- FeNi3Si2O8 [Pmc21]: r2SCAN highest spin magnetic moment among all atomic sites 3.640 μ_B
- calcite-type zinc(II) carbonate, lattice parameters set to NiCO3 values: r2SCAN average electron effective mass 0.73 m0
- Mg2TiSiO6 [R3], -3.6% [0001] uniaxial strain: rigid-ion Morse (force field) total energy per atom referenced to zero strain 11.30 meV/atom, uniaxial normal stress (compression negative) -10.19 GPa
- InGaP2 [P3m1]: PBEsol arithmetic mean of the Voigt and Reuss shear moduli 39.42 GPa, Hill Young's modulus EH 100.2 GPa, C11 127.2 GPa, C12 48.62 GPa, C13 37.05 GPa
- Ca2SnZrO6 [Fm-3m]: HSE06@PBE calculated energy band gap 5.43 eV
- Fe3C [Pnma]: PBEsol longest Fe–X distance (X = first-shell neighbor) 1.968 Å
- In3GaSe3S [P3m1], ε_biax = -2% in the (0001) plane: rVV10 average electron effective mass 0.08 m0
- L12 FePd3: WC total magnetic moment per atom 1.07 μB/atom; vs measured: saturation moment per atom 1 μB (Cu3Au type, approximate value)
- In2Al3N2As3 [R3m]: MACE-MPA-0 (machine-learned potential) cell volume per atom 20.1 Å3/atom
- tungsten monophosphide [P-6m2]: PBEsol formation energy from the elements -0.50 eV atom⁻¹
- dirhodium trioxide [R-3c]: r2SCAN+D3(BJ) softest optical mode frequency at q = 0 (negative if unstable) 202.0 cm⁻¹
- titanium orthosilicate [C2]: MACE-MPA-0 (machine-learned potential) compression modulus 25 GPa
- GeSi5C5Sn [P3m1], ε_biax = +1% in the (0001) plane, all other strains zero: revTPSS N(E) within ~0.4 eV of EF 0.114 states/eV per atom
- WTi3O8 [Cm], ε_biax = -0.8% in the (001) plane: PBEsol+U N(E) within ~0.4 eV of EF 0.195 states/eV per atom
- MoCu [P4/mmm]: RPBE N(E) within ~0.2 eV of EF 0.726 states/eV per atom, average Fermi velocity 5.449 10⁵ m/s
- Al3PAsSb [P3m1]: PBEsol cell volume per atom 24.4 Å3/atom
- ordered Mg0.8Zn0.2O [I4/mmm]: PW91 average electron effective mass 0.34 m0
- fcc wolfram: PBE (remark: doubtful: the cell is unstable against strain in DFT) C11 60.57 GPa, C12 396.7 GPa, C44 -145.5 GPa
- BaPbTi2O6 [Amm2]: SevenNet-l3i5 (machine-learned potential) formation energy from the elements -2.70 eV atom⁻¹
- copper dichloride, two-dimensional (2D) nanosheet: PBEsol calculated energy band gap 0.00 eV
- Cd3ZnTe2Se2 [Amm2]: r2SCAN longest Cd–X distance (X = first-shell neighbor) 2.811 Å
- ordered ZnSe0.5Te0.5 [Pm], ε_biax = -2.25% in the (001) plane: r2SCAN calculated energy band gap 1.50 eV; vs measured: unstrained ZnSe0.5Te0.5 (alloy, F-43m): band gap 2.3 eV
- GaAl2Sb3 [P3m1]: SevenNet-0 (machine-learned potential) arithmetic mean of the Voigt and Reuss shear moduli 17.07 GPa, Hill Young's modulus EH 45.64 GPa, C11 70.87 GPa, C12 35.74 GPa, C13 33.59 GPa, C33 72.84 GPa
- potassium hexafluoroarsenate(V) [R-3]: r2SCAN+rVV10 (remark: doubtful) hole effective mass mh* harmonically averaged over directions 8.270 m0